DFT results

Task: estimate the PBEsol ΔSCF on HSE06 geometries result for a Ge atom (bonded to 1 B at 2.08 Å, 2 Si at 2.38 to 2.40 Å and 1 Ge at 2.43 Å; bonded to the added B; 1.7 Å into the Si0.75Ge0.25 from the Si0.75Ge0.25/SiO2 interface at the channel's lower face) at a Si dangling bond (backed by two Ge and one O) with B in place of the Si (charge 0; 0.9 Å into the Si0.75Ge0.25 from the Si0.75Ge0.25/SiO2 interface at the channel's lower face) in a stack of HfO2/SiO2 gate stack on Si0.75Ge0.25(001) biaxially strained to Si (remark: atoms' shifts narrowly missed their lab check; one small model of the interface; the alloy is an ordered stand-in).
Answer: defect-induced shift in the Ge 2p binding energy of the same atom -0.04 eV, contribution of initial-state effects to the germanium 2p XPS shift compared with the same atom without the defect -0.05 eV and screening part of the defect-induced Ge 2p core-level shift (same atom, with vs. without the defect) 0.01 eV

Task: estimate the HSE06 ΔSCF on r2SCAN geometries result for Ca on Al's site next to Ge on Al's site in wurtzite AlN (space group P63mc) (charge 0, atom: Ge with 4 N at 1.81 to 1.89 Å, part of the defect) (remark: such values missed their lab check).
Answer: ΔE_B(Ge 2p) relative to Ge_Al (q = +1) -0.64 eV

Q: What does r2SCAN ΔSCF on HSE06 geometries give for a Ge atom (bonded to 4 O at 1.72 to 1.74 Å; 3.7 Å from the defect's centre; 3.1 Å into the amorphous GeO2 from the interface) at interstitial H (charge -1; 3.9 Å into the amorphous GeO2 from the interface) in a stack of GeO2 on Ge(001) (remark: atoms' shifts narrowly missed their lab check; one small model of the interface; a bond of the stack has broken)?
A: The defect-induced shift in the Ge 2p binding energy of the same atom is -0.17 eV.

Q: What does HSE06 ΔSCF on r2SCAN geometries give for Al on Ga's site next to Ge on Ga's site in wurtzite GaN (space group P63mc) (charge +1, atom: Ge with 4 N at 1.88 to 1.89 Å, part of the defect) (remark: such values missed their lab check)?
A: The ΔE_B(Ge 2p) relative to Ge_Ga (q = +1) is 0.00 eV.

Q: What does HSE06 ΔSCF on r2SCAN geometries give for a pair made of a substitutional B dopant and a substitutional Sb dopant in diamond-cubic Ge (space group Fd-3m, no. 227) (at the measured lattice, charge 0, atom: Ge with 3 Ge at 2.44 to 2.46 Å and 1 Sb at 2.65 Å, 2.6 Å from the defect) (remark: such values missed their lab check; one k-point can split like atoms by about 0.3 eV)?
A: The Ge 2p BE shift vs. pristine crystal is 0.19 eV.

Q: What does PBEsol ΔSCF on r2SCAN geometries give for Co at the Ge position in tetragonal GeO2 (charge -1, atom: Ge with 6 O at 1.85 to 1.92 Å, 2.8 Å from the defect) (remark: such values missed their lab check)?
A: The Ge 2p BE shift vs. pristine crystal is -0.55 eV.

Task: estimate the HSE06 ΔSCF result for a Ge atom (bonded to 2 Si at 2.40 to 2.41 Å and 1 Ge at 2.58 Å; 2.1 Å from the defect's centre; 2.2 Å into the Si0.5Ge0.5 from the interface) at a Ge vacancy (charge 0; 0.7 Å into the Si0.5Ge0.5 from the interface) in a stack of pseudomorphic Si0.5Ge0.5/Si(001) (remark: atoms' shifts narrowly missed their lab check; one small model of the interface; includes a wider rearrangement of the stack; atoms move off their sites).
Answer: Ge 2p core-level shift relative to the mean binding energy inside defect-free Si0.5Ge0.5 -0.06 eV

Task: estimate the r2SCAN ΔSCF result for a pair made of B at the Si position and Sb at the Si position in zinc-blende Si0.5Ge0.5 (an ordered alloy, charge 0, atom: Ge with 1 B at 2.12 Å, 2 Si at 2.42 Å and 1 Sb at 2.64 Å, 2.1 Å from the defect) (remark: such values missed their lab check; one k-point can split like atoms by about 0.3 eV).
Answer: Ge 2p BE shift vs. pristine crystal 0.16 eV, Ge 2p initial-state CLS vs. defect-free bulk 0.15 eV and ΔE_B(Ge 2p) due to final-state effects (vs. the pristine host) 0.01 eV

Q: What does r2SCAN ΔSCF on HSE06 geometries give for a Ge atom (bonded to 1 F at 1.75 Å, 1 Si at 2.45 Å and 2 Ge at 2.47 to 2.50 Å; bonded to the added F; 0.5 Å into the Si0.25Ge0.75 from the interface) at a Ge dangling bond (backed by two Ge and one Si) with added F (charge 0; 0.2 Å into the amorphous SiO2 from the interface) in a stack of SiO2 film on a relaxed Si0.25Ge0.75(001) substrate (remark: atoms' shifts narrowly missed their lab check; one small model of the interface; the alloy is an ordered stand-in)?
A: The defect-induced shift in the Ge 2p binding energy of the same atom is 0.61 eV.

Q: What does HSE06 ΔSCF give for a Ge atom (bonded to 1 N at 1.92 Å and 3 Ge at 2.44 to 2.54 Å; bonded to the added N; 1.9 Å into the Ge from the interface) at a Ge dangling bond (backed by three Ge) with N in place of the Ge (charge -1; spin moment 1 μB; 1.1 Å into the Ge from the interface) in a stack of Al2O3 on (001) germanium (remark: atoms' shifts narrowly missed their lab check; one small model of the interface; the mean of any spin-split line)?
A: The Ge 2p core-level shift relative to the mean binding energy inside defect-free Ge is -0.23 eV.

Task: estimate the r2SCAN ΔSCF on HSE06 geometries result for a Ge atom (bonded to 3 Si at 2.42 to 2.58 Å; 2.0 Å from the defect's centre; 6.3 Å into the Si0.75Ge0.25 from the interface) at a Ge vacancy (charge 0; 7.7 Å into the Si0.75Ge0.25 from the interface) in a stack of SiO2/Si0.75Ge0.25(001) system with the in-plane lattice parameter fixed to that of Si (remark: atoms' shifts narrowly missed their lab check; one small model of the interface; the alloy is an ordered stand-in).
Answer: Ge 2p core-level shift relative to the mean binding energy inside defect-free Si0.75Ge0.25 -0.03 eV

Task: estimate the PBEsol ΔSCF on r2SCAN geometries result for a pair made of Ge at the Zr position and Hf at the Zr position in monoclinic ZrO2 (charge 0, atom: Ge with 6 O at 1.86 to 2.19 Å, part of the defect) (remark: such values missed their lab check).
Answer: ΔE_B(Ge 2p) relative to Ge_Zr (q = 0) 0.01 eV